Simulation summary

Within HSE06 hybrid DFT, a substitutional Pd impurity at the Hf site (PdHf) in monoclinic hafnium oxide (charge -1, spin 1/2, about C1 symmetry, nucleus: Pd with 6 O at 1.97 to 2.24 Å, part of the defect and with the most spin) is found to have a spin-up minus spin-down electron count in the atom's Voronoi cell of 0.664 electrons, a s contribution to the site's PAW-sphere spin magnetisation of 0.002 electrons, a Np↑ − Np↓ in the atom's PAW sphere of -0.001 electrons and a d-orbital spin population in the atom's PAW sphere of 0.656 electrons.